Simulation summary

## MnNi12Sn3 (P4/mmm, no. 123)
r²SCAN results
average Bader volume of Mn: 10.2 Å3
average Bader volume of Ni: 11.8 Å3
average Bader volume of Sn: 14.7 Å3

## LiCdPdF6 (P42nm)
r²SCAN results
shortest Pd–F distance: 1.94 Å
shortest Li–F distance: 2.00 Å
shortest Cd–F distance: 2.15 Å

## TiCo10B3 (Fm-3m)
r²SCAN results
volume: 9.9 A^3/atom

## O7Te2Zn2 (P1, no. 1)
r²SCAN results
volume: 13.4 A^3/atom